Compound; System; Method; Remark; Result
amorphous SiO₂ surface with an OH density of 4.1 nm⁻²; "reaction O-[C3H9Si]* + Ru(acac)3 → O-Ru(acac)2* + [C3H9Si]acac (Ru(acac)3 = tris(acetylacetonato)ruthenium) at a full inhibitor layer of (dimethylamino)trimethylsilane (bound by SiMe3(NMe2) + H* → SiC3H9* + C2H7N; 2.8 per nm²), lateral cell area: 1.45 nm²"; optB88-vdW//r2SCAN+rVV10; "not checked against measurements; crowded by its periodic images; from a constrained structure, not a true saddle; one patch of a glass that a learned potential made; the slab has a lower form"; activation barrier (from the adsorbed state) 4.11 eV
silicon (100) surface in the 2×1 reconstruction with one fluorine atom at each end of every dimer; "etch step (*Si)2(*SiF)SiF + HF(g) → (*Si)2SiF2 + *SiHF (HF breaking the Si-Si dimer bond; doped with P; P in place of a subsurface Si, two bonds from the site), periodic slab with a lateral area of 1.18 nm²"; HSE06-D3(BJ)//r2SCAN+rVV10; "r2SCAN+rVV10 missed its lab check on barriers; a state is metallic, and so sensitive to the k-mesh; for very heavy doping, and the dopant's effect is uncertain by about 0.1 eV; its electronic state is in doubt"; "activation barrier (from the adsorbed state) 1.64 eV; transition-state energy (relative to the separated reactants) 1.33 eV; reverse barrier 2.59 eV"